{"compound": "Pt5W", "space_group": "P-62m, no. 189", "system": "+2% uniaxial strain parallel to [1-100]", "method": "r²SCAN", "volume per atom [A^3/atom]": 15}
{"compound": "CuFeInTi", "space_group": "F-43m, no. 216", "method": "r²SCAN", "remark": "not the ground state; doubtful", "volume per atom [A^3/atom]": 15}
{"compound": "BaSiSnSrZn2", "space_group": "P3m1, no. 156", "method": "PBEsol", "electrical resistivity at 300 K [μΩ·cm]": 69}
{"compound": "AuCa2Pd", "space_group": "Fm-3m, no. 225", "system": "(110)-plane biaxial strain: +0.5%", "method": "PBEsol", "lowest zone-center optical phonon frequency (negative if imaginary) [cm⁻¹]": 53.03}
{"compound": "Pt2Se3Te", "space_group": "P3m1, no. 156", "system": "pressure: 1 GPa", "method": "r²SCAN+D3(BJ)", "N(E) within ~0.2 eV of EF [states/eV per atom]": 0.267}
{"compound": "CSScY", "space_group": "P-3m1, no. 164", "method": "HSE06", "volume per atom [A^3/atom]": 17}
{"compound": "HfYZn2", "space_group": "P4/mmm, no. 123", "method": "MS-B86bl", "volume per atom [A^3/atom]": 20}
{"compound": "BCuPt2", "space_group": "P-3m1, no. 164", "system": "with the lattice vectors of Pt2AgB", "method": "PBEsol", "ρλ figure of merit for basal-plane transport [10⁻¹⁶ Ω m²]": 16.42, "ρλ figure of merit for c-axis transport [10⁻¹⁶ Ω m²]": 11.29}
{"compound": "Ni2RuY3", "space_group": "P4/mmm, no. 123", "method": "PBEsol+DMFT", "largest lasting magnetic moment of any d shell in the paramagnetic regime [Bohr magnetons]": 0.070, "instantaneous d-shell moment (maximum over sites) [Bohr magnetons]": 1.453, "quasiparticle mass enhancement 1/Z": 1.205}
{"compound": "Cd2BN2Cl", "space_group": "C2/c", "method": "PET-MAD-S 1.6 (machine-learned potential)", "lowest zone-center optical phonon frequency (negative if imaginary) [cm⁻¹]": 40.29}
{"compound": "CMoNTi", "space_group": "Pmm2, no. 25", "method": "AM05", "remark": "doubtful: it includes the strain energy of another functional's geometry", "E_f [eV per atom]": -0.6}
{"compound": "AgO3Se", "space_group": "P-1, no. 2", "method": "r²SCAN+D3(BJ)", "remark": "doubtful: it relaxed to a cell whose proportions differ from the given one's by over 8%; without LO-TO splitting", "highest optical phonon frequency at Γ [cm⁻¹]": 784}